Simulation summary

| Formula | Symmetry | System | Theory | Result |
|---|---|---|---|---|
| FeNi5 | P-3m1 | at 6 GPa | WC | average DOS within approximately ±0.2 eV of the Fermi level 1.338 states/eV per atom; spin polarisation near the Fermi level -74.09 %; largest atomic spin magnetic moment 2.572 Bohr magnetons |
| Mo3Si5C8 | P3m1 | +2% (10-10) biaxial strain | r²SCAN | lattice constant c 22.17 Å; ρ_calc 4.686 g/cm³; average nearest-neighbour interatomic distance 1.924 Å; distance from carbon to the closest atom in its first coordination shell 1.870 Å; maximum first-shell C–neighbour separation r_max 2.167 Å; out-of-plane strain normal to (10-10) -1.371 % |